Calculated properties

trigonal GaSbNP (P3m1, trigonal); DFT-PBEsol; density of electronic states g(E) within roughly 0.2 eV on either side of the Fermi level 0.342 states/eV per atom; G_Hill 24.98 GPa; Young's modulus E in the Hill approximation 66.48 GPa; stiffness matrix element C11 117.8 GPa; stiffness matrix element C12 66.32 GPa; stiffness matrix element C13 28.98 GPa
Y2Ni2GeSi (P-6m2); DFT-HSE06; density of electronic states g(E) within roughly 0.2 eV on either side of the Fermi level 0.762 states/eV per atom
orthorhombic PdNi3Si4 (Amm2, orthorhombic), (100)-plane biaxial strain: +2%; DFT-HSE06; density of electronic states g(E) within roughly 0.2 eV on either side of the Fermi level 0.200 states/eV per atom
rhombohedral Ti2Te3 (R-3m, rhombohedral); DFT-r2SCAN; density of electronic states g(E) within roughly 0.2 eV on either side of the Fermi level 0.773 states/eV per atom; spin polarisation in the vicinity of the Fermi level 93.28 %; max. atomic spin moment ms 0.977 μB
WC-type MoC, (10-10)-plane biaxial strain: +3%; AM05; density of electronic states g(E) within roughly 0.2 eV on either side of the Fermi level 0.231 states/eV per atom; average Fermi velocity 5.115 10⁵ m/s
CaMgLa2 (Pmm2); DFT-PBEsol; density of electronic states g(E) within roughly 0.2 eV on either side of the Fermi level 1.219 states/eV per atom; average Fermi velocity 2.916 10⁵ m/s; G_Hill 12.77 GPa; Young's modulus E in the Hill approximation 32.84 GPa; unscreened plasma energy averaged over polarisation directions 3.633 eV; ρ × λ (directional average) 14.90 10⁻¹⁶ Ω m²
orthorhombic PtNiGeSi (Pmm2, orthorhombic), external pressure of 7.5 GPa; DFT-PBEsol; density of electronic states g(E) within roughly 0.2 eV on either side of the Fermi level 0.237 states/eV per atom; average Fermi velocity 6.395 10⁵ m/s
tetragonal Fe5SiAs (P4/mmm, tetragonal); PBEsol+SOC; density of electronic states g(E) within roughly 0.2 eV on either side of the Fermi level 1.113 states/eV per atom; max. atomic spin moment ms 2.248 μB; maximum absolute local orbital moment 0.054 μB
MgHfPtZn (F-43m), -0.75% biaxial strain in the (001) plane; DFT (LDA); density of electronic states g(E) within roughly 0.2 eV on either side of the Fermi level 0.422 states/eV per atom; average Fermi velocity 4.190 10⁵ m/s; total energy per atom referenced to zero strain 0.754 meV per atom; mean in-plane normal stress in the tension-positive convention -1.056 GPa
cubic Hf3ZrC (Pm-3m, cubic); DFT-HSE06 (remark: doubtful); density of electronic states g(E) within roughly 0.2 eV on either side of the Fermi level 0.917 states/eV per atom
rhombohedral Er2BiTe (R-3m, rhombohedral); DFT-r2SCAN (remark: doubtful: the cell isn't fully relaxed); density of electronic states g(E) within roughly 0.2 eV on either side of the Fermi level 3.073 states/eV per atom; average Fermi velocity 0.623 10⁵ m/s; spin polarisation in the vicinity of the Fermi level -93.62 %; max. atomic spin moment ms 2.611 μB
orthorhombic YCu3Ga2 (Cmmm, orthorhombic); DFT-r2SCAN; density of electronic states g(E) within roughly 0.2 eV on either side of the Fermi level 0.335 states/eV per atom; unscreened plasma energy averaged over polarisation directions 5.843 eV; ρ × λ (directional average) 11.66 10⁻¹⁶ Ω m²
monoclinic NbAl (P2_1/m, monoclinic); HSEsol; density of electronic states g(E) within roughly 0.2 eV on either side of the Fermi level 0.384 states/eV per atom; average Fermi velocity 5.493 10⁵ m/s
cubic La6In2NO (Fm-3m, cubic), in the unit cell of La6Al2NO; DFT-PBEsol (remark: doubtful); density of electronic states g(E) within roughly 0.2 eV on either side of the Fermi level 0.530 states/eV per atom
hexagonal ordered Nb2Si0.5Ge0.5C (P-6m2, hexagonal); DFT-HSE06; density of electronic states g(E) within roughly 0.2 eV on either side of the Fermi level 0.299 states/eV per atom
tetragonal BaAgGaSn2 (I-4m2, tetragonal); DFT-PBEsol; density of electronic states g(E) within roughly 0.2 eV on either side of the Fermi level 0.312 states/eV per atom; unscreened plasma energy averaged over polarisation directions 3.296 eV; intraband plasma frequency ωp (E ∥ ab) 3.527 eV; ħω_p,c 2.776 eV; ρ × λ (directional average) 30.89 10⁻¹⁶ Ω m²; ρ0λ within the basal plane 27.09 10⁻¹⁶ Ω m²